Simulation summary

Compound  Space group  Functional  D(E$_F$) [states/eV per atom]  Average Fermi velocity [10⁵ m/s]  Spin polarization near the Fermi level [%]  Maximum spin magnetic moment on a single atom [μ_B]
ZnFeO$_2$  P4/mmm  r2SCAN  0.597  2.130  -97.83  3.498